Calculated properties

Compound, Symmetry, System, Method, Remark, Result
CrB-type AlHf, -, "(110) face, t_film = 9.3 Å", vdW-DF-cx, -, DOS within ~0.2 eV of EF 0.944 states/eV per atom
Ag8Al, I4/mmm, "(001) surface, 4.1 Å film", optB88-vdW, "doubtful: the k-mesh, or the interpolation on it, may be too coarse", DOS within ~0.2 eV of EF 0.239 states/eV per atom
Ga3ZnHf3, C2/m, "(100) face, t_film = 9.5 Å", r²SCAN+SOC, -, DOS within ~0.2 eV of EF 0.553 states/eV per atom
Pt3Ti, I4/mmm, "(100) face, t_film = 5.8 Å", HISS, -, DOS within ~0.2 eV of EF 0.567 states/eV per atom
Ga2InAuLa, Imm2, "(100) face, t_film = 8.7 Å", PBEsol, -, DOS within ~0.2 eV of EF 0.640 states/eV per atom
Rh2V3Ta3, R32, "(10-10) face, t_film = 6.0 Å", PBEsol, -, DOS within ~0.2 eV of EF 1.327 states/eV per atom
La4GeSb, P21/m, "(100) face, t_film = 12.2 Å", PBEsol, -, DOS within ~0.2 eV of EF 0.997 states/eV per atom
GaInTi2, P4/mmm, -, r2SCAN, -, DOS within ~0.2 eV of EF 0.676 states/eV per atom; average vF 3.557 10⁵ m/s
Rh2LaP2, I4/mmm, -, r²SCAN+SOC, -, DOS within ~0.2 eV of EF 0.402 states/eV per atom
CsPrS2, R-3m, -, r2SCAN, doubtful: the cell isn't fully relaxed, DOS within ~0.2 eV of EF 1.539 states/eV per atom; average vF 0.456 10⁵ m/s; spin polarization near the Fermi level 100 %; largest on-site spin moment 1.898 Bohr magnetons
GaCo4Sc5, P4/mmm, -, PBEsol, -, DOS within ~0.2 eV of EF 0.508 states/eV per atom; largest on-site spin moment 0.404 Bohr magnetons
Pd5CuIn4, P4/mmm, "(110) surface, 4.5 Å film", HSE06, -, DOS within ~0.2 eV of EF 0.419 states/eV per atom
MgMnCu2S4, I-42m, "(100) surface, 10.6 Å film", r2SCAN, -, DOS within ~0.2 eV of EF 0.293 states/eV per atom; spin polarization near the Fermi level 99.14 %; largest on-site spin moment 4.061 Bohr magnetons
InPt2Mg, -, "thin (100)-oriented layer, approximately 8 Å in thickness, {110}-oriented in the parent tetragonal frame, aluminum in place of the outermost indium", PBEsol, -, DOS within ~0.2 eV of EF 0.428 states/eV per atom
SnPd2BaSb, P4/nmm, "(100) face, t_film = 9.3 Å", HSE06, -, DOS within ~0.2 eV of EF 0.534 states/eV per atom
AlGa2Mg3, Ibam, "(010) face, t_film = 21.3 Å", rev-vdW-DF2, doubtful, DOS within ~0.2 eV of EF 0.345 states/eV per atom
InPt5, -, "thin (010)-oriented layer, approximately 8 Å thick, {110} in cubic notation, with gold replacing the outermost platinum", optB86b-vdW, -, DOS within ~0.2 eV of EF 0.662 states/eV per atom
Cu2La, -, "thin (110)-oriented layer, around 13 Å in thickness", HSE06, -, DOS within ~0.2 eV of EF 0.545 states/eV per atom
Ag3Au2, Fdd2, "(100) face, t_film = 9.7 Å", PBEsol, doubtful, DOS within ~0.2 eV of EF 0.272 states/eV per atom
SrPdSi, P213, "(001) surface, 13.0 Å film", PBEsol, -, DOS within ~0.2 eV of EF 0.503 states/eV per atom
In2PdSc, Cmcm, "(001) face, t_film = 3.6 Å", PBEsol, -, DOS within ~0.2 eV of EF 1.440 states/eV per atom
Cr7Mo6, R-3m, "(10-11) face, t_film = 8.2 Å", r2SCAN, -, DOS within ~0.2 eV of EF 1.083 states/eV per atom
Ni7Co4Fe, P-1, "(001) face, t_film = 12.0 Å", r2SCAN, -, DOS within ~0.2 eV of EF 0.844 states/eV per atom; spin polarization near the Fermi level -66.55 %; largest on-site spin moment 3.098 Bohr magnetons
PtMoVTi, F-43m, "(110) face, t_film = 6.5 Å", MS0, -, DOS within ~0.2 eV of EF 0.964 states/eV per atom